DFT results

r²SCAN+U+rVV10 predicts that Br4 I2 Tl2 V1 in Immm has an electron mass (along b) of 8.3 m_e, an electron mass (along a) of 9.0 m_e and an electron mass (along c) of 9.3 m_e.